Computed values

LDA gives chalcopyrite As₂CdSn a volume of 27.2 Å³/atom.

r2SCAN predicts that GaNiRhSc in F4̄3m has a density of 8.050 g/cm³, a mean distance to the nearest neighbour of 2.645 Å, a lattice constant a of 6.109 Å and a mean distance from the Ga site to its 8 nearest neighbours of 2.645 Å.